Compound; Space group; System; Theory; Remark; Result
tetragonal O2Ti; I4_1/amd, #141; (110) cleavage, anatase structure, cut between atomic planes 1.34 Å apart, with Ti and O outermost on both sides; DFT (r2SCAN); on a k-mesh that may miss the band edges; "calculated band gap (at a rigid opening of 0.15 Å) 2.48 eV; calculated band gap (at a rigid opening of 0.3 Å) 2.33 eV; calculated band gap (at a rigid opening of 0.45 Å) 2.21 eV; calculated band gap (at a rigid opening of 0.53 Å) 2.15 eV; calculated band gap (at a rigid opening of 0.6 Å) 2.11 eV; calculated band gap (at a rigid opening of 0.8 Å) 2.02 eV"
trigonal S2Sn; P-3m1, #164; (10-10) cleavage, 1T, interplanar spacing at the cut 1.06 Å, S outermost on both halves; r2SCAN+rVV10; on a k-mesh that may miss the band edges; "calculated band gap (at a rigid opening of 0.15 Å) 1.69 eV; calculated band gap (at a rigid opening of 0.3 Å) 1.61 eV; calculated band gap (at a rigid opening of 0.45 Å) 1.54 eV; calculated band gap (at a rigid opening of 0.51 Å) 1.51 eV; calculated band gap (at a rigid opening of 0.6 Å) 1.48 eV; calculated band gap (at a rigid opening of 0.8 Å) 1.37 eV"
orthorhombic O2Zr; Pca2_1, #29; polar o-phase (b < c < a setting), (001)[100] shear, remaining stresses relaxed; DFT (r2SCAN); on a coarse k-mesh that may miss the band edges; band gap (at r2SCAN's highest stress) 4.40 eV